Simulation summary

r²SCAN run on Mg6AgGa2 (P-62m) finished: volume = 19.6 Å³/atom